According to PBEsol ΔSCF on r²SCAN+rVV10 geometries, a C atom (bonded to H and 2 C, and to Cu of the surface; one of 2 alike) of intact adsorbed tricarbonyl(1,3-cyclohexadiene)ruthenium on bare (111)-oriented copper surface (areal coverage of 1.14 per square nanometer) (remark: not checked against measurements; partly dissociated, with a bond stretched by over 18%; at best metastable, as a reacted form is lower) has a core-level C 1s binding-energy shift (relative to C bonded to H, 2 C and Ru in gaseous Ru(chd)(CO)3, a mean over 2 such atoms, after adding the adsorbate-free surface's work function) of -1.89 eV.
At the RPBE//rev-vdW-DF2 level, SiCl4 adsorbed on Si-terminated MnP-type RhSi(011) (axes b < a < c) precovered with 20.2 Rh per nm² (1.58 nm² cell) (remark: the same calculation in rev-vdW-DF2 missed its lab check on clean surfaces; it binds differently on the clean surface) shows a change in adsorption energy relative to the clean surface (positive = weaker binding) of 0.00 eV.
According to RPBE on r²SCAN geometries, an Ta atom inserted into amorphous Ru$_{72}$B$_{28}$ (relaxation started from the biggest holes in the network, averaged over sites) (remark: not checked against measurements; a learned potential made the glass) has a solution energy relative to bulk Ta of -0.28 eV.
At the hybrid DFT (HSE06) level, interstitial Ir in 4H-SiC in P63mc (4H polytype, charge +2, spin 1/2, about Cs symmetry, nucleus: Ir with 6 C at 2.17 to 2.36 Å and 5 Si at 2.18 to 2.63 Å, part of the defect and with the most spin) (remark: this charge is never the stable one; sensitive to the k-mesh) shows a Voronoi spin population of the atom of 0.467 electrons, a local s-channel spin population (PAW-sphere projection) of 0.036 electrons, a N$_{p}$↑ − N$_{p}$↓ in the atom's PAW sphere of 0.002 electrons and a d-orbital spin population in the atom's PAW sphere of 0.470 electrons.
According to PBEsol on r²SCAN geometries, an Pd atom inserted into amorphous Zr$_{41}$Si$_{11}$N$_{48}$ (relaxation started from the biggest holes in the network, averaged over sites) (remark: not checked against measurements; a learned potential made the glass) has a solution energy relative to bulk Pd of -0.25 eV.
At the LAK on r²SCAN geometries level, a Zn atom (bonded to 4 O at 1.93 to 2.01 Å) in Ga-Zn-O in the amorphous phase (Ga:Zn at. ratio 1:5) (defect-free, melt-quenched sample 5) (remark: such values missed their lab check; a learned potential made the glass) shows a ⁶⁷Zn quadrupolar coupling constant C_Q of 19.4 MHz.
At the r²SCAN+rVV10 level, Si(100)(2×1)-Br (one Br atop each dimer atom) with 5.1 F per nm² substituted for Br (A = 1.18 nm² per surface cell) (remark: from a provisional projection) shows an ICOHP_avg,before of retained Si–Si back bonds for surface Si that ends up bonded to 1 added F of -5.28 eV and an avg. ICOHP (Si–Si back bonds, intact), after modification, surface Si bound to 1 added F of -5.47 eV.
At the r²SCAN ΔSCF on r²SCAN+rVV10 geometries level, a surface O atom (bonded to Si, and to Sb of the adsorbate; 0.4 Å below the adsorbate-free surface's top heavy atom) beside the adsorbed product of the step O-H* + SbI3 → O-SbI2* + HI on α-cristobalite SiO2(101) with 4.9 single silanols per nm² (coverage 0.61 per nm²) (remark: its lab check passed, but had no case like this; the product may have lower forms) shows an initial-state contribution to the O 1s core-level shift relative to the substrate peak of -0.16 eV.
At the DD-RSH-CAM level, carbon replacing selenium in ordered ZnSe$_{0.25}$S$_{0.75}$ in P$\bar{4}$3m (ordered alloy) shows a photoluminescence linewidth at 300 K for recombination of a valence-band hole with the defect in charge state -2 of 0.45 eV.
According to PBEsol ΔSCF on r²SCAN+rVV10 geometries, a surface Ga atom (bonded to 3 As, and to O of the adsorbate; 0.6 Å below the adsorbate-free surface's top heavy atom) beside intact adsorbed acetylacetone (enol) on bare (110) face of In$_{0.5}$Ga$_{0.5}$As (areal coverage of 0.69 per square nanometer) (remark: its lab check passed, but had no case like this; the alloy is an ordered stand-in) has a ΔBE(Ga 2p3/2) vs. the substrate peak of 0.16 eV.
At the r²SCAN+rVV10//rev-vdW-DF2 level, the reaction Mo((CH3)3CN)2(N(CH3)2)2* → Mo((CH3)3CN)(N(CH3)2)2* + (CH3)3CN* on Mo(321) precovered with 3.0 N(CH3)2 per nm² (1.67 nm² cell) (remark: the same calculation in rev-vdW-DF2 missed its lab check on clean surfaces' barriers; the saddle has no imaginary mode on a rigid slab; it binds differently on the clean surface; the clean surface's value is doubtful) shows a change in transition-state energy from the clean surface, with both energies relative to the gas of 5.13 eV.
At the BEEF-vdW on rev-vdW-DF2 geometries level, an ordered monolayer of the thiol C11H25NS (R-SH → RS* + H*, R = 11-aminoundecyl, H* on a surface anion) on anatase-type TiO$_{2}$ with a clean exposed (101) plane (5.17 molecules/nm², 2 per cell) (remark: this kind of calculation missed its lab check; such changes were mostly too negative; protons moved, so the layer isn't quite the equation's product) shows a WF shift vs. uncoated substrate (flat-band vacuum-level step) of -1.15 eV.
At the DFT (r2SCAN) level, a nitrogen dangling bond with three Ga neighbours plus an added F atom, near the interface of an Al$_{2}$SiO$_{5}$ on GaN(0001) stack (1.2 Å deep in GaN, interface 2, N-face (000$\bar{1}$) GaN/Al$_{2}$SiO$_{5}$) (remark: one site in one model; the site was built around H, so may be tight; a lower structure may be missing; not checked against measurements) shows a dissociation energy for release of a free F atom, defect charge q = 0 in both initial and final states of 2.59 eV.
According to r²SCAN+rVV10//rev-vdW-DF2, cyclo[CH(SiCl$_{2}$)CHCHCHCH](ads) → cyclo[CH(SiCl)CHCHCHCH](ads) + Cl(ads) on Mo/Si-terminated MoSi$_{2}$(110) (tetragonal phase) (remark: the same calculation in rev-vdW-DF2 missed its lab check) has an E$_{TS}$ − E$_{IS}$, with the adsorbed reactant as initial state of 0.08 eV.
According to HSE06 ΔSCF, a C atom (bonded to 1 H at 1.08 Å and 3 C at 1.62 to 1.66 Å; 1.2 Å from the defect's centre; 0.9 Å into the 4H-SiC from the interface at the Si face (0001) of 4H-SiC) at a regular C-C bond with added 2 F (charge -2; 0.2 Å into the amorphous SiO2 from the interface at the Si face (0001) of 4H-SiC) in a stack of SiO2 on the polar faces of 4H-SiC (model 4) (remark: atoms' shifts narrowly missed their lab check; one small model of the interface; the passivant doesn't stay bonded at the defect) has a C 1s chemical shift relative to the same atom in the absence of the defect of -1.37 eV.
At the optB88-vdW on rev-vdW-DF2 geometries level, an ordered monolayer of the alkene C10H20 (C-H* + R-CH=CH2 → C-CH2CH2R*, R = octyl) on H-passivated diamond(111) surface, with every outermost C atom capped by one H (5.21 molecules/nm², 2 per cell) (remark: not checked against measurements) shows a ΔE$_{rxn}$ per molecule (vs uncoated surface + gas, negative if favourable) of -1.22 eV.
According to hybrid DFT (HSE06), a zinc vacancy defect next to tin replacing zinc in B4 ZnO (charge-state-specific ground-state geometry) (remark: it may have changed its form; not checked against measurements) has a hydrostatic strain-induced shift in formation energy for charge state q = 0 at ΔV/V = -1.5% of 54 meV.
According to hybrid DFT (HSE06), chlorine substituting for oxygen in amorphous indium gallium zinc oxide (In:Ga:Zn = 3:1:1) (E$_{F}$ − E$_{CBM}$ = 0, vs. ½Cl$_{2}$ and ½O$_{2}$) (remark: a learned potential made the glass; not checked against measurements; some sites trap no further electrons) has a site-to-site standard deviation of the formation energy in charge state +1 of 0.71 eV.
According to LAK on r²SCAN geometries, an In atom (bonded to 6 O at 2.07 to 2.55 Å) in In-Ga-O in the amorphous phase (In:Ga at. ratio 1:5) (defect-free, melt-quenched sample 5) (remark: such values missed their lab check, which had only other elements; a learned potential made the glass) has a ¹¹⁵In nuclear quadrupole coupling constant (C_Q) of -253 MHz.
According to PBE0-D3(BJ)//ωB97X-D3(BJ), the pre-reactive complex for the protonolysis reaction WO(NH$_{2}$)$_{3}$Cl + NH$_{3}$ → WO(NH$_{2}$)$_{4}$ + HCl in the gas phase (singlet state) (remark: not checked against measurements) has a relative enthalpy at 298 K (vs. separated reactants) of -35.8 kJ mol⁻¹.
According to LAK on r²SCAN geometries, a Ga atom (bonded to 4 O; 3.96 Å from the defect) at an O vacancy holding one H (charge +1; as H on metal; the missing O was bonded to 4 Zn; nearest metals Zn at 2.0 Å, Zn at 2.0 Å, Zn at 2.9 Å, Zn at 2.9 Å and Zn at 3.3 Å) in amorphous In-Ga-Zn oxide (In:Ga:Zn = 1:3:6) (remark: such values missed their lab check; a learned potential made the glass; the sign means little, as η is near 1) has a gallium-71 quadrupolar coupling C_Q of 9.8 MHz.
At the ωB97M-V/SMD//B3LYP-D4 level, aqueous-phase Hf–O bond scission by HF + H$_{3}$O⁺ in the HfO$_{2}$ model cluster Hf(OH)F$_{2}$-OHf(OH)$_{3}$ (route starting with metal binding of the new group, in 1 M pre-associated etchant with 3 extra explicit solvent waters) (remark: this method missed its lab check; a structure keeps a stray imaginary mode; includes the metal's uptake of water; the metal may hold too few waters; forms with a further bridge, which can be much lower, were left out) shows a TS1 electronic energy relative to the free reactants (Hf-F bond forms) of -216.2 kJ mol⁻¹.
At the rev-vdW-DF2 level, the reaction W(C6H6)2(g) + 12/17 (CH3)3CNH2(g) → W(s) + 42/17 chd(g) + 6/17 N2(g) (chd: 1,3-cyclohexadiene) (remark: this method missed its lab check, putting depositions too far uphill) shows an electronic contribution to the reaction energy of -0.27 eV, a free energy change of the reaction at 200 °C, 1 bar of each gas of -1.24 eV, a free energy change of the reaction at 300 °C, 1 bar of each gas of -1.43 eV and a free energy change of the reaction at 400 °C, 1 bar of each gas of -1.62 eV.
At the DFT (PBEsol) level, praseodymium-doped ZrO$_{2}$ in the polar Pca2_1 phase, Pr on 6.25% of cation sites with compensating V_O on 1.56% of O sites (cell relaxed to zero stress, single Zr$_{30}$Pr$_{2}$O$_{63}$ SQS, all units switched together via the tetragonal structure) (remark: not checked against measurements) shows a barrier height for polarization switching of 39.2 meV per formula unit, an energy offset of the reversed-polarization state from the starting state, without dopant migration of 29.3 meV per formula unit and a half the switched polarization along c of 47.3 μC cm⁻².